Calculations on the (001) surface of SrRuO3 (Pnma) (5.5 Å film) with PBE yield a work function of 4.28 eV. In experiments on SrRuO3 (Pnma), the work function is 4.95 eV.

Calculations on the (100) surface plane of tungsten diphosphide (WP₂) (Cmc2₁) (9.5 Å thick film) with PBE yield a work function of 4.78 eV.